{"formula": "tetragonal Ti3Au", "sg": "P4/mmm", "case": "biaxially strained by +2% in the (001) plane, cell otherwise fixed", "xc": "BEEF-vdW", "wavenumber of the lowest-lying optical phonon at the Brillouin zone centre (negative if imaginary) [cm⁻¹]": 91.67}
{"formula": "GaOF", "sg": "R3m", "case": "at 6 GPa", "xc": "PET-OMAD-S+D3(BJ) (machine-learned potential)", "wavenumber of the lowest-lying optical phonon at the Brillouin zone centre (negative if imaginary) [cm⁻¹]": 216.0}
{"formula": "Mg4BiAsN6", "sg": "Cm", "xc": "PET-OMat-S+D3(BJ) (machine-learned potential)", "wavenumber of the lowest-lying optical phonon at the Brillouin zone centre (negative if imaginary) [cm⁻¹]": 127.4}
{"formula": "monoclinic Hf4S5Te3", "sg": "Pm", "case": "+1.6% [100] uniaxial strain, lateral dimensions fixed", "xc": "r2SCAN+D3(BJ)", "wavenumber of the lowest-lying optical phonon at the Brillouin zone centre (negative if imaginary) [cm⁻¹]": 16.20}
{"formula": "cubic SrSc2O4", "sg": "Fd-3m", "xc": "DFT (r2SCAN)", "wavenumber of the lowest-lying optical phonon at the Brillouin zone centre (negative if imaginary) [cm⁻¹]": 151.3, "direction-averaged optical dielectric constant": 3.828, "polarization-averaged long-wavelength refractive index": 1.956, "birefringence (ne − no)": 0.000}
{"formula": "NaSbSe2", "sg": "R-3m", "case": "-1.5% biaxial strain in the (11-20) plane", "xc": "PET-OMat-S (machine-learned potential)", "wavenumber of the lowest-lying optical phonon at the Brillouin zone centre (negative if imaginary) [cm⁻¹]": 58.45}
{"formula": "monoclinic InAl2P2Sb", "sg": "Cm", "xc": "DFT (r2SCAN)", "wavenumber of the lowest-lying optical phonon at the Brillouin zone centre (negative if imaginary) [cm⁻¹]": 71.99, "mean κ_lat (T = 300 K) [W/(m K)]": 22.44, "mean phonon thermal conductivity κph at 300 K, excluding phonon-isotope scattering [W/(m K)]": 22.61}
{"formula": "kesterite Cu2ZnSnSe4", "sg": "I-4", "xc": "PET-OMat-S (machine-learned potential)", "wavenumber of the lowest-lying optical phonon at the Brillouin zone centre (negative if imaginary) [cm⁻¹]": 57.14}
{"formula": "rhombohedral La2FeZnO6", "sg": "R-3", "xc": "hybrid DFT (HSE06)", "wavenumber of the lowest-lying optical phonon at the Brillouin zone centre (negative if imaginary) [cm⁻¹]": -741.1}
{"formula": "rhombohedral GaAlN2", "sg": "R3m", "case": "(0001) plane strained biaxially by +1%", "xc": "DFT (r2SCAN)", "wavenumber of the lowest-lying optical phonon at the Brillouin zone centre (negative if imaginary) [cm⁻¹]": 188.8, "mean κ_lat (T = 300 K) [W/(m K)]": 138.3, "κL perpendicular to c at 300 K [W/(m K)]": 154.2, "κL along the c axis at 300 K [W/(m K)]": 106.5, "mean phonon thermal conductivity κph at 300 K, excluding phonon-isotope scattering [W/(m K)]": 148.5}
{"formula": "orthorhombic TiMoN2", "sg": "Pmmn", "xc": "DFT (PBEsol)", "wavenumber of the lowest-lying optical phonon at the Brillouin zone centre (negative if imaginary) [cm⁻¹]": 208.2, "electron-phonon coupling constant λ": 0.162, "conduction-electron mean free path at 300 K [nm]": 13.89}
{"formula": "orthorhombic Ge3HfO8", "sg": "Cmmm", "xc": "DFT (PBEsol)", "wavenumber of the lowest-lying optical phonon at the Brillouin zone centre (negative if imaginary) [cm⁻¹]": 74.12, "mean κ_lat (T = 300 K) [W/(m K)]": 13.07, "mean phonon thermal conductivity κph at 300 K, excluding phonon-isotope scattering [W/(m K)]": 13.27}
{"formula": "rhombohedral Cd3In2O6", "sg": "R3m", "xc": "DFT (PBEsol)", "wavenumber of the lowest-lying optical phonon at the Brillouin zone centre (negative if imaginary) [cm⁻¹]": 32.20}
{"formula": "Pd3Ag", "sg": "Pm-3m", "case": "-0.75% biaxial strain in the (001) plane", "xc": "DFT (r2SCAN)", "wavenumber of the lowest-lying optical phonon at the Brillouin zone centre (negative if imaginary) [cm⁻¹]": 136.4}
{"formula": "rhombohedral SrCaNCl", "sg": "R3m", "xc": "DFT (r2SCAN)", "wavenumber of the lowest-lying optical phonon at the Brillouin zone centre (negative if imaginary) [cm⁻¹]": 117.5, "direction-averaged optical dielectric constant": 4.313, "polarization-averaged long-wavelength refractive index": 2.077}
{"formula": "Ru7Cu", "sg": "Cmm2", "xc": "GFN1-xTB (tight binding)", "wavenumber of the lowest-lying optical phonon at the Brillouin zone centre (negative if imaginary) [cm⁻¹]": 54.67}
{"formula": "α-As2Te3", "case": "[001] axis strained uniaxially by -1.5%", "xc": "r2SCAN+D3(BJ)", "wavenumber of the lowest-lying optical phonon at the Brillouin zone centre (negative if imaginary) [cm⁻¹]": 40.33}
{"formula": "rocksalt TaC", "case": "(110) plane strained biaxially by -1%", "xc": "AM05", "wavenumber of the lowest-lying optical phonon at the Brillouin zone centre (negative if imaginary) [cm⁻¹]": 571.4}
{"formula": "trigonal Pb6SSeTe4", "sg": "P3m1", "xc": "rVV10", "wavenumber of the lowest-lying optical phonon at the Brillouin zone centre (negative if imaginary) [cm⁻¹]": 21.69}
{"formula": "monoclinic NbCdI4", "sg": "C2/m", "xc": "rVV10", "wavenumber of the lowest-lying optical phonon at the Brillouin zone centre (negative if imaginary) [cm⁻¹]": 42.14}
{"formula": "Sc2GeSe", "sg": "R-3m", "case": "+1.12% shear strain between [0001] and [1-100]", "xc": "hybrid DFT (HSE06)", "wavenumber of the lowest-lying optical phonon at the Brillouin zone centre (negative if imaginary) [cm⁻¹]": 140.1}
{"formula": "monoclinic Rb2NaInCl4", "sg": "P2/m", "case": "in the Rb2NaInBr4 lattice", "xc": "DFT (r2SCAN)", "wavenumber of the lowest-lying optical phonon at the Brillouin zone centre (negative if imaginary) [cm⁻¹]": -50.39, "direction-averaged optical dielectric constant": 2.590, "polarization-averaged long-wavelength refractive index": 1.609}
{"formula": "cubic MgTiPd2", "sg": "Fm-3m", "xc": "hybrid DFT (HSE06)", "wavenumber of the lowest-lying optical phonon at the Brillouin zone centre (negative if imaginary) [cm⁻¹]": 96.37}
{"formula": "rhombohedral Sn2MoSiO6", "sg": "R3", "xc": "r2SCAN+rVV10", "wavenumber of the lowest-lying optical phonon at the Brillouin zone centre (negative if imaginary) [cm⁻¹]": -970.7}